DFT-PBEsol gives a sheet of HfZrSe2S2 a ⟨dNN⟩ of 2.580 Å, a vertical height h between the lowest and highest atoms of 3.236 Å, an a of 3.668 Å, a lattice parameter b of 6.343 Å, a mean S–neighbor distance (3 nearest neighbors) of 2.543 Å and a mean Se–neighbor distance (3 nearest neighbors) of 2.664 Å.
PBE+D3(BJ) gives a sheet of 3R-MoS2 in R3m (2 layers) (remark: doubtful) a CBM depth below vacuum of 4.16 eV. Experimentally, MoS2 (P63/mmc) has an electron affinity of 4 eV.